1T-VCl2 in P-3m1 was studied in HSEsol (remark: not the ground state), where its largest spin moment on one atom equals 2.678 μB.